Calculated properties

Q: What does r²SCAN+rVV10 give for CsCu3S2 (P-3m1)?
A: The electron DOS mass is 1.24 m0, the smallest principal value of the conduction-band effective mass tensor is 0.39 m0, the electron effective mass in the heaviest direction is 0.67 m0, the CB to CB+1 separation ΔE at the CBM k-point is 1.86 eV, the density of states effective mass of holes m_dh is 1.54 m0 and the hole effective mass in the lightest direction is 0.71 m0.

Q: What does r²SCAN give for TlCuO (I4̄m2, #119)?
A: The electron DOS mass is 0.79 m0, the smallest principal value of the conduction-band effective mass tensor is 0.444 m0, the electron effective mass in the heaviest direction is 0.68 m0, the CB to CB+1 separation ΔE at the CBM k-point is 0.92 eV, the density of states effective mass of holes m_dh is 3.842 m0 and the hole effective mass in the lightest direction is 1.586 m0.

Task: estimate the r²SCAN+rVV10 result for CuPt-ordered InGaP₂.
Answer: electron DOS mass 0.12 m0, smallest principal value of the conduction-band effective mass tensor 0.11 m0, electron effective mass in the heaviest direction 0.20 m0, CB to CB+1 separation ΔE at the CBM k-point 1.00 eV, density of states effective mass of holes m_dh 1.01 m0 and hole effective mass in the lightest direction 0.30 m0
In experiments on InGaP2 (partially ordered, R3m), the electron mass is 0.08 m_e (film, from linear shift of interface free-electron to acceptor line in GaAs/InGaP2 heterostructure, magneto-photoluminescence).

Q: What does r²SCAN+rVV10 give for CsHgCl₃ (I4/mcm, #140)?
A: The electron DOS mass is 0.73 m0, the smallest principal value of the conduction-band effective mass tensor is 0.53 m0, the electron effective mass in the heaviest direction is 0.70 m0, the CB to CB+1 separation ΔE at the CBM k-point is 4.67 eV, the density of states effective mass of holes m_dh is 0.86 m0 and the hole effective mass in the lightest direction is 0.55 m0.

Q: What does r²SCAN+rVV10 give for PbSb₂O₄ (C2/m, #12)?
A: The electron DOS mass is 0.90 m0, the smallest principal value of the conduction-band effective mass tensor is 0.47 m0, the electron effective mass in the heaviest direction is 0.64 m0, the CB to CB+1 separation ΔE at the CBM k-point is 0.53 eV, the density of states effective mass of holes m_dh is 2.31 m0 and the hole effective mass in the lightest direction is 0.89 m0.

Q: What does r²SCAN+rVV10 give for SnOBr₂ (Immm, #71)?
A: The electron DOS mass is 0.267 m0, the smallest principal value of the conduction-band effective mass tensor is 0.207 m0, the electron effective mass in the heaviest direction is 0.317 m0, the CB to CB+1 separation ΔE at the CBM k-point is 4.43 eV, the density of states effective mass of holes m_dh is 3.166 m0 and the hole effective mass in the lightest direction is 1.388 m0.

Task: estimate the r²SCAN result for CaGe2O5 (Pbam).
Answer: electron DOS mass 0.33 m0, smallest principal value of the conduction-band effective mass tensor 0.32 m0, electron effective mass in the heaviest direction 0.37 m0, CB to CB+1 separation ΔE at the CBM k-point 2.18 eV, density of states effective mass of holes m_dh 13.25 m0 and hole effective mass in the lightest direction 4.32 m0

Task: estimate the r²SCAN+rVV10 result for CrSeCl (Pmmn, #59).
Answer: electron DOS mass 2.19 m0, smallest principal value of the conduction-band effective mass tensor 0.21 m0, electron effective mass in the heaviest direction 11.54 m0, CB to CB+1 separation ΔE at the CBM k-point 0.20 eV, density of states effective mass of holes m_dh 0.88 m0 and hole effective mass in the lightest direction 0.26 m0